Simulation summary

* tetragonal TiBaO3, substitutional Na impurity at the Ba site: DD-RSH-CAM (remark: the perfect host is probably unstable at 0 K; this method missed its lab check) (+/-) transition level above the valence band 1.18 eV, (+/-) transition level below the conduction band 3.13 eV
* Cu interstitial impurity inside a free-standing octahedral (1T) PtSe2 monolayer: r2SCAN+rVV10+SOC (remark: the same atoms are lower as another defect; such values missed their lab check) (+/0) donor level above the valence band -0.11 eV, (+/0) donor level below the conduction band 1.50 eV, vacuum-aligned ε(+1/0) -5.86 eV, (0/-) acceptor level above the valence band 0.84 eV, (0/-) acceptor level below the conduction band 0.55 eV, vacuum-aligned ε(0/-1) -4.91 eV
* Ni atom inserted into amorphous Ta3N5, average of the lowest-energy sites of the cells: PBEsol on r2SCAN geometries (remark: not checked against measurements; a learned potential made the glass; an electronic state is unsure; this method may prefer other sites) (3+/2+) triple donor level above the valence band 0.68 eV, (2+/+) double donor level above the valence band 0.75 eV
* an extra Ir atom in amorphous Si4O5N2, mean over cells' lowest sites: PBEsol on r2SCAN geometries (remark: not checked against measurements; a learned potential made the glass; an electronic state is unsure) (2+/+) double donor level above the valence band 0.16 eV, (+/0) donor level above the valence band 0.79 eV
* Si2CN4 (Aea2), Al on C's site: DD-RSH-CAM (remark: the carriers may be the host's own; this method missed its lab check) (0/-) acceptor level above the valence band 3.14 eV, (0/-) acceptor level below the conduction band 4.32 eV
* Nb on Mo's site beside P on S's site in free-standing monolayer 2H-MoS2: r2SCAN+rVV10 (remark: depends on the cell's size; the carrier is lower when delocalised; such values missed their lab check) (+/0) donor level above the valence band -0.34 eV, (+/0) donor level below the conduction band 2.11 eV, vacuum-aligned ε(+1/0) -6.50 eV
* alpha-quartz GeO2 (P3_121, no. 152), substitutional Be impurity at the Ge site: hybrid DFT (HSE06) (remark: not converged with the cell's size; the host's gap may be too narrow) (3+/2+) triple donor level above the valence band 0.76 eV, (3+/2+) triple donor level below the conduction band 4.82 eV, (2+/-) transition level above the valence band 2.11 eV, (2+/-) transition level below the conduction band 3.47 eV
* 4H-SiC (P6_3mc, no. 186), Si monovacancy neighboring an interstitial H atom, h configuration on the Si sublattice, M(q = -1) = 2 μ_B, M(q = -2) = 1 μ_B, with the q = -2 state metastable: HISS (remark: the spin is unsure; this method missed its lab check) (-/2-) double acceptor level above the valence band 2.61 eV, (-/2-) double acceptor level below the conduction band 1.07 eV
* rhombohedral LaAlO3 (R-3c), interstitial Si: DD-RSH-CAM (remark: r2SCAN misplaces the host's 4f levels; a lower state may be missing; the host's gap may be too wide; this method missed its lab check) (4+/2+) transition level above the valence band 4.25 eV, (4+/2+) transition level below the conduction band 2.17 eV
* beta-Si3N4, substitutional B impurity at the Si site neighboring a substitutional C impurity at the Si site, spin magnetic moments of 0 and 1 μB in charge states -1 and -2, respectively: HISS (remark: the pair isn't bound at some charges; this method missed its lab check) (-/2-) double acceptor level above the valence band 4.81 eV, (-/2-) double acceptor level below the conduction band 1.81 eV
* an extra Ti atom in amorphous HfAl2O5, mean over cells' lowest sites: DD-PBE0 on r2SCAN geometries (remark: not checked against measurements; a learned potential made the glass) (4+/3+) transition level above the valence band 3.76 eV
* Al3InP4 (P-43m, no. 215), substitutional K impurity at the In site, chemically ordered alloy: DD-RSH-CAM (3+/+) transition level above the valence band 0.31 eV, (3+/+) transition level below the conduction band 2.24 eV, (+/0) donor level above the valence band 0.68 eV, (+/0) donor level below the conduction band 1.87 eV, (0/-) acceptor level above the valence band 1.10 eV, (0/-) acceptor level below the conduction band 1.44 eV